Task: estimate the DFT (r2SCAN) result for ordered MgPdIn0.5Ga0.5 in Pmc21.
Answer: real part of the dielectric constant at a wavelength of 633 nm -9.3 and Im(ε) at 633 nm 16

Task: estimate the DFT (r2SCAN) result for MnRh2V in P4/mmm.
Answer: real part of the dielectric constant at a wavelength of 633 nm 3.4 and Im(ε) at 633 nm 33

Task: estimate the DFT (r2SCAN) result for BaGaPt2 in Pmmn.
Answer: real part of the dielectric constant at a wavelength of 633 nm -5.0 and Im(ε) at 633 nm 17

Task: estimate the DFT (r2SCAN) result for Lu5Pb3 in P63/mcm.
Answer: real part of the dielectric constant at a wavelength of 633 nm 11 and Im(ε) at 633 nm 25

Q: What does DFT (r2SCAN) give for Ir3Zr4 in R-3m?
A: The real part of the dielectric constant at a wavelength of 633 nm is 1.2 and the Im(ε) at 633 nm is 19.

Q: What does DFT (r2SCAN) give for Ca2Ir5Si2Sn in P4/mbm?
A: The real part of the dielectric constant at a wavelength of 633 nm is 0.48 and the Im(ε) at 633 nm is 16.

Q: What does DFT (r2SCAN) give for RaMg3Pb2 in C2/m?
A: The real part of the dielectric constant at a wavelength of 633 nm is 4.4 and the Im(ε) at 633 nm is 25.

Q: What does DFT (r2SCAN) give for GaLa3 in Pm-3m?
A: The real part of the dielectric constant at a wavelength of 633 nm is -13 and the Im(ε) at 633 nm is 32.

Task: estimate the DFT (r2SCAN) result for B2CRh2U in I4/mmm.
Answer: real part of the dielectric constant at a wavelength of 633 nm 1.9 and Im(ε) at 633 nm 26

Q: What does DFT (r2SCAN) give for PdPtSc in Cmcm?
A: The real part of the dielectric constant at a wavelength of 633 nm is 2.1 and the Im(ε) at 633 nm is 16.

Task: estimate the DFT (r2SCAN) result for As3P2Sc6Se in C2/m.
Answer: real part of the dielectric constant at a wavelength of 633 nm 10 and Im(ε) at 633 nm 11

Q: What does DFT (r2SCAN) give for Al6Ni2Y3 in Im-3m?
A: The real part of the dielectric constant at a wavelength of 633 nm is -2.0 and the Im(ε) at 633 nm is 22.

Q: What does DFT (r2SCAN) give for Ba3Pt2Zn3 in Cmcm?
A: The real part of the dielectric constant at a wavelength of 633 nm is -7.1 and the Im(ε) at 633 nm is 14.

Task: estimate the r²SCAN+rVV10 result for ordered La3PTe1.5Se0.5 in C2/m.
Answer: real part of the dielectric constant at a wavelength of 633 nm 3.6 and Im(ε) at 633 nm 1.7

Task: estimate the DFT (r2SCAN) result for Ge6Rh4Y in I-42m.
Answer: real part of the dielectric constant at a wavelength of 633 nm 18 and Im(ε) at 633 nm 20

Task: estimate the DFT (r2SCAN) result for Ge2ScZr in P2/c.
Answer: real part of the dielectric constant at a wavelength of 633 nm 4.0 and Im(ε) at 633 nm 20

Task: estimate the DFT (r2SCAN) result for Sc2SeSi in Cmcm.
Answer: real part of the dielectric constant at a wavelength of 633 nm 3.7 and Im(ε) at 633 nm 12

Q: What does DFT (r2SCAN) give for K2O6PaTe in P4mm?
A: The real part of the dielectric constant at a wavelength of 633 nm is 4.5 and the Im(ε) at 633 nm is 0.05.

Q: What does DFT (r2SCAN) give for half-Heusler MnPdSb?
A: The real part of the dielectric constant at a wavelength of 633 nm is 4.6 and the Im(ε) at 633 nm is 5.9.

Q: What does DFT (r2SCAN) give for GaTaV2 in P4/mmm?
A: The real part of the dielectric constant at a wavelength of 633 nm is 12 and the Im(ε) at 633 nm is 27.

Q: What does DFT (r2SCAN) give for Al3Ge3Sr in R-3?
A: The real part of the dielectric constant at a wavelength of 633 nm is 10 and the Im(ε) at 633 nm is 3.8.

Task: estimate the DFT (r2SCAN) result for Ga5SnSr2 in Cmcm.
Answer: real part of the dielectric constant at a wavelength of 633 nm 3.1 and Im(ε) at 633 nm 26

Task: estimate the DFT (r2SCAN) result for Al2BaIrZn in P4/mmm.
Answer: real part of the dielectric constant at a wavelength of 633 nm 15 and Im(ε) at 633 nm 12

Q: What does DFT (r2SCAN) give for Pd2Cu in I4/mmm?
A: The real part of the dielectric constant at a wavelength of 633 nm is -12 and the Im(ε) at 633 nm is 17.